Simulation summary

crystal; symmetry; case; method; remark; work function φ [eV]
HfSnPtS6; -; Sb substituting for Pt in a sheet, 1 in 4; WC; doubtful; 5.80
HfSTe; Pm; 2D form, 2-layer stack; LDA; -; 5.21
Pd3AuBi6Sb2; R-3; (0001) slab, t_film = 4.0 Å; HSE06; doubtful: the cells may differ in a second way, such as a distortion that only some of them made, so their differences needn't come from the stated change; 3.90
Ti3WRu2; -; (110) film, about 9 Å thick; rev-vdW-DF2; -; 4.78
TaMnTe2; -; neutral manganese-site vacancy (V_Mn) in a sheet, periodic cell with 32 atoms; PBEsol; -; 4.33
Ti6CuTe2; -; (10-10) slab, about 12 Å thick, orientation given in the ordered crystal's axes, with hafnium in place of the outermost titanium; LDA; doubtful; 3.63
YPdGa2; Cmcm; (0 1 0) slab, t_film = 15.0 Å; vdW-DF2; -; 3.15
CrRu2; Pnma; (1 0 0) slab, t_film = 7.7 Å; LDA; -; 4.46
Ba3Pt7Ga2; C2/m; (1 0 0) slab, t_film = 13.8 Å; rev-vdW-DF2; -; 3.60
Hf2Nb2CN2; Imm2; (1 0 0) slab, t_film = 11.0 Å; TASK; -; 2.36
VMnCoSi; F-43m; (1 1 0) slab, t_film = 5.9 Å; optPBE-vdW; -; 4.77
Pd6CuAl2; Fmmm; (0 0 1) slab, t_film = 18.2 Å; HSE06; -; 4.77
Hf3Zr2C2N3; I4mm; (110) surface, 4.6 Å film; r2SCAN+SOC; doubtful: the k-mesh, or the interpolation on it, may be too coarse; 2.64
MgIr4; I4/m; (1 1 0) slab, t_film = 8.6 Å; HSEsol; -; 5.27
AgSn4Se5; I4/m; (1 1 0) slab, t_film = 13.0 Å; HSE06; -; 4.73
Zr2V3Ru; P63/mmc; (10-10) surface, 13.6 Å film; SG4; -; 3.45
La2Cu2O5; Pbam; (100) surface, 5.4 Å film; PBEsol; -; 3.94
Cu6Zn; R-3; (10-11) slab, t_film = 8.5 Å; r2SCAN+D3(BJ); -; 4.24
TiCo; -; (001) film, about 8 Å thick; BEEF-vdW; -; 4.47
AuBi2As; -; (11-20) film, about 10 Å thick (on the ordered crystal's own axes), with Ni for the outermost Au; vdW-DF3-opt1; -; 4.53
Ti3V; -; (110) slab, approximately 11 Å thick, with Ta on the outermost Ti sites; r2SCAN; -; 3.73
molybdenum diphosphide; Cmc21; (1 0 0) slab, t_film = 9.4 Å; LDA; -; 4.42
Mg3Y4Bi; R-3m; (10-10) slab, t_film = 7.7 Å; r2SCAN+SOC; -; 3.24
VWRu; P4/nmm; (1 0 0) slab, t_film = 7.6 Å; r2SCAN; -; 3.94